r2SCAN+rVV10 predicts that an O atom (in a molecule with no bond to the surface; bonded to P; accepting 2 H bonds from O) of intact adsorbed PO(OMe)3 on α-cristobalite SiO2(101) surface with 4.9 single silanol groups per nm² (0.61 nm⁻² coverage) has an O-P bond distance of 1.48 angstrom, a min. accepted H-bond length (H···A, donor O) of 1.64 angstrom and a z coordinate relative to the highest non-hydrogen atom of the slab without adsorbate of 1.2 angstrom.